Computed values

monoclinic HfO2 with a fluorinated (001) face carrying bridging fluorine at an areal density of 7.6 nm⁻², surface Hf atom (bonded to 4 O and 2 F, and to N of the adsorbate; 1.0 Å below the adsorbate-free surface's top heavy atom) beside intact adsorbed HNMe2, adsorbed at an areal density of 0.95/nm² by HSE06 ΔSCF on r2SCAN+rVV10 geometries (remark: its lab check passed, but had no case like this; one of several forms of this termination; the surface is metastable, as it has a lower form; its calibration, in a metal, may not carry over; less sure for a transition metal in a compound) → BE(Hf 4f7/2) relative to E_vac of the surface prior to adsorption (single-line experimental calibration) 22.57 eV
OH-terminated m-ZrO2(-111) (4.5 bridging OH nm⁻²), Hf atom (bonded to 4 F, and to 2 O of the surface) of intact adsorbed HfF4, adsorbed at an areal density of 0.75/nm² by PBEsol ΔSCF on r2SCAN+rVV10 geometries (remark: its lab check passed, but had no case like this; its calibration, in a metal, may not carry over; a bond of the surface opens; less sure for a transition metal in a compound) → BE(Hf 4f7/2) relative to E_vac of the surface prior to adsorption (single-line experimental calibration) 21.70 eV
amorphous Ta2O5 with 4.7 OH per nm², Hf atom (in C8H26HfN4; bonded to 4 N, and to 2 O of the surface) of reacted Hf(NMe2)4 (turned into C8H26HfN4 (with H2 from the slab, on O)), coverage 0.79 per nm² by HSE06 ΔSCF on r2SCAN+rVV10 geometries (remark: its lab check passed, but had no case like this; one small patch, and a learned potential made the glass; the surface is metastable, as it has a lower form; its calibration, in a metal, may not carry over; other products may be lower; less sure for a transition metal in a compound) → BE(Hf 4f7/2) relative to E_vac of the surface prior to adsorption (single-line experimental calibration) 21.03 eV
Ru(0001)-(1×1)-H with H in all fcc hollows, Hf atom (in C16H41HfN4, which has no bond to the surface; bonded to 4 N) of reacted Hf(NEt2)4 (turned into C16H41HfN4 (with H from the slab, with no bond to the surface)), adsorbed at an areal density of 0.63/nm² by PBEsol ΔSCF on r2SCAN+rVV10 geometries (remark: its lab check passed, but had no case like this; its calibration, in a metal, may not carry over; other products may be lower; a charge-transfer final state, so the main line may lie higher; less sure for a transition metal in a compound) → Hf 4f7/2 core-level binding energy relative to EF (calibrated against one experimental peak) 15.74 eV
unpassivated germanium (100) in the p(2×2) tilted-dimer structure, Hf atom (bonded to 4 N, and to 2 Ge of the surface) of intact adsorbed Hf(NMe2)4, adsorbed at an areal density of 0.78/nm² by PBEsol ΔSCF on r2SCAN+rVV10 geometries (remark: its lab check passed, but had no case like this; its calibration, in a metal, may not carry over; less sure, as electrons probably drifted into a level that the hole pulls down; less sure for a transition metal in a compound) → BE(Hf 4f7/2) relative to E_vac of the surface prior to adsorption (single-line experimental calibration) 20.66 eV
hydroxylated anatase TiO2(001), with 4.7 terminal OH per nm², Hf atom (bonded to 4 N, and to 2 O of the surface) of intact adsorbed Hf(NMe2)4, coverage 0.78 per nm² by HSE06 ΔSCF on r2SCAN+rVV10 geometries (remark: its lab check passed, but had no case like this; the real surface's full reconstruction is left out; its calibration, in a metal, may not carry over; at best metastable, as a reacted form is lower; less sure for a transition metal in a compound) → BE(Hf 4f7/2) relative to E_vac of the surface prior to adsorption (single-line experimental calibration) 21.45 eV